crystal  symmetry  system  method  volume [Å³/atom]
orthorhombic Mo1 Ti1  Cmmm, no. 65  under uniaxial strain of -1.6% in the [010] direction  SevenNet-l3i5 (machine-learned potential)  16